First-principles data

r2SCAN+rVV10 shifted to the HSE06 gap predicts that sulvanite Cu3NbTe4 has a direct absorption coefficient at 589 nm of 1.5 per μm and a theoretical maximum power conversion efficiency of a 0.5 μm thick solar cell from direct absorption of 14.3 %. r2SCAN+rVV10 shifted to the HSE06 gap predicts that C14H12FeN2O6 (space group C2/c, monoclinic) has a n(589 nm) at 29° from c of 1.71, a refractive index along the b axis at 589 nm of 1.82 and a refractive index at 589 nm for light polarized at 27° to a of 2.16.